Compound  Case  Theory  Remark  Result
bare Au(111)  ordered monolayer of the alkyne C12H5F17 (R-C≡CH → RCC* + ½ H2, R = 1H,1H,2H,2H-perfluorodecyl), 3.43 molecules per nm², 1 per cell  rev-vdW-DF2  without the herringbone reconstruction  count of tail torsion angles in the gauche state 0 per cell; mean molecule–substrate bond count 3 per molecule; average distance from the adsorbate's C to the surface Au atoms it is bonded to 2.22 Å
clean monoclinic ZrO2(-111)  ordered monolayer of the amine C10H6F17N (R-NH2 → RNH2*, R = 1H,1H,2H,2H-perfluorodecyl), surface density 2.25 molecules per nm², 1 in each cell  rev-vdW-DF2  -  count of tail torsion angles in the gauche state 0 per cell; mean molecule–substrate bond count 1 per molecule; adsorbate–surface N–Zr bond length 2.41 Å
bare MgO(100)  ordered monolayer of the sulfonic acid C8H18O3S (R-SO3H → RSO3* + H*, R = octyl, H* on a surface anion), 4.55 molecules per nm², 2 per cell  rev-vdW-DF2  -  count of tail torsion angles in the gauche state 0 per cell; mean molecule–substrate bond count 2 per molecule; average distance from the adsorbate's O to the surface Mg atoms it is bonded to 2.05 Å
bare WC(0001), ending in W  ordered monolayer of the phosphonic acid C4H11O3P (R-PO(OH)2 → RPO3H* + ½ H2, R = butyl), surface density 3.9 molecules per nm², 2 in each cell  rev-vdW-DF2  -  count of tail torsion angles in the gauche state 0 per cell; mean molecule–substrate bond count 3 per molecule; average distance from the adsorbate's O to the surface W atoms it is bonded to 2.26 Å
bare Al(111)  ordered monolayer of the phosphonic acid C8H19O3P (R-PO(OH)2 → RPO3* + H2, R = octyl), 4.15 molecules per nm², 2 per cell  rev-vdW-DF2  -  count of tail torsion angles in the gauche state 0 per cell; mean molecule–substrate bond count 3 per molecule; average distance from the adsorbate's O to the surface Al atoms it is bonded to 1.86 Å
adsorbate-free α-Al2O3(1-102)  ordered monolayer of the phosphonic acid C12H27O3P (R-PO(OH)2 → RPO3H* + H*, R = dodecyl, H* on a surface anion), surface density 2.74 molecules per nm², 2 in each cell  rev-vdW-DF2  protons moved, so the layer isn't quite the equation's product  count of tail torsion angles in the gauche state 0 per cell; mean molecule–substrate bond count 2 per molecule; average distance from the adsorbate's O to the surface Al atoms it is bonded to 1.83 Å
bare wurtzite ZnO(10-10)  ordered monolayer of the alcohol C12H26O (R-OH → RO* + H*, R = dodecyl, H* on a surface anion), 4.47 molecules per nm², 3 per cell  rev-vdW-DF2  protons moved, so the layer isn't quite the equation's product  count of tail torsion angles in the gauche state 0 per cell; mean molecule–substrate bond count 1 per molecule; average distance from the adsorbate's O to the surface Zn atoms it is bonded to 1.96 Å
bare tetragonal SrTiO3(001), SrO-ended  ordered monolayer of the carboxylic acid C5H10O2 (R-COOH → RCOO* + H*, R = butyl, H* on a surface anion), surface density 3.3 molecules per nm², 1 in each cell  rev-vdW-DF2  -  count of tail torsion angles in the gauche state 0 per cell; mean molecule–substrate bond count 4 per molecule; average distance from the adsorbate's O to the surface Sr atoms it is bonded to 2.69 Å
adsorbate-free rutile-type SnO2(110)  ordered monolayer of the phosphonic acid C12H24F3O3P (R-PO(OH)2 → RPO3H* + H*, R = 12,12,12-trifluorododecyl, H* on a surface anion), surface density 2.33 molecules per nm², 1 in each cell  rev-vdW-DF2  sensitive to the slab's thickness; protons moved, so the layer isn't quite the equation's product  count of tail torsion angles in the gauche state 0 per cell; mean molecule–substrate bond count 2 per molecule; average distance from the adsorbate's O to the surface Sn atoms it is bonded to 2.06 Å
adsorbate-free β-phase Ga2O3(010)  ordered monolayer of the thiol C10H5F17S (R-SH → RS* + H*, R = 1H,1H,2H,2H-perfluorodecyl, H* on a surface anion), surface density 1.46 molecules per nm², 1 in each cell  rev-vdW-DF2  -  count of tail torsion angles in the gauche state 0 per cell; mean molecule–substrate bond count 2 per molecule; average distance from the adsorbate's S to the surface Ga atoms it is bonded to 2.39 Å